Computed values

LuS2Tl (R-3m, no. 166) by HSE03 → computed lowest direct bandgap 3.038 eV
CaMnPtSi2 (I-4m2, no. 119) by r2SCAN meta-GGA → formation energy from the elements -0.79 eV per atom